At the ωB97X-D3(BJ) level, gaseous Sn(SiMe3)Cl3⁺ (doublet, cation of: trichloro(trimethylsilyl)tin) shows a Sn–Si interatomic distance of 2.809 Å, a centre-to-ligand Sn–Cl distance of 2.265 Å, a chlorine–tin–chlorine angle of 114 °, a min ∠Cl-Sn-Si of 104 ° and a largest chlorine–tin–silicon bond angle of 105 °.